Simulation summary

Calculations on N1 Ta1 (P-6m2, no. 187) (structure type WC, shear plane (11-22), shear direction [11-2-3], other σij = 0) with r2SCAN meta-GGA yield a bond distance r_Ta–N (bond with the largest elongation, shear strain 0%) of 2.226 Å, a bond distance r_Ta–N (bond with the largest elongation, shear strain 1.4%) of 2.228 Å, a bond distance r_Ta–N (bond with the largest elongation, shear strain 3.5%) of 2.232 Å, a bond distance r_Ta–N (bond with the largest elongation, shear strain 7%) of 2.243 Å, a bond distance r_Ta–N (bond with the largest elongation, shear strain 10.5%) of 2.259 Å and a bond distance r_Ta–N (bond with the largest elongation, shear strain 14%) of 2.280 Å.